| Crystal | Space group | Case | Method | Theoretical VBM–CBM gap [eV] |
|---|---|---|---|---|
| HfTi$_{2}$C$_{2}$ | R$\bar{3}$m | (11$\bar{2}$0) slab, slab thickness = 7.9 Å | HSE06 | 0.00 |
| RbMgAs | P4/nmm | - | CAM-B3LYP | 4.24 |
| SnGe$_{3}$ | R3m | (11$\bar{2}$0) slab, film thickness: 4.2 Å, termination: H | r²SCAN | 1.93 |
| Sr2HgAsSb | Cmc21 | (110) surface, 8.8 Å film | HSE06 | 1.05 |
| Nb$_{4}$C$_{2}$SiGe | P$\bar{6}$m2 | (11$\bar{2}$0) slab, slab thickness = 4.8 Å | r²SCAN | 0.00 |
| Ni$_{4}$Au$_{2}$Si$_{7}$ | C2/m | - | HSE06 | 0.00 |
| IrRhCoAl$_{3}$ | P4mm | - | HSEsol | 0.00 |
| V$_{3}$CrPt$_{12}$ | Im$\bar{3}$m | - | SCAN+rVV10 | 0.00 |
| Hf$_{2}$Ti$_{4}$In$_{2}$C | I4/mmm | (101) slab, slab thickness = 4.9 Å | r2SCAN+SOC | 0.00 |
| NaLiZnSe2 | C2/m, monoclinic | (1 1 0) surface, 15.2 Å film | HISS | 3.17 |
| TiGeTe$_{6}$ | C2/m | - | HSE06+D3(BJ) | 0.55 |
| HfAgAu3 | Amm2 | - | HSE06 | 0.00 |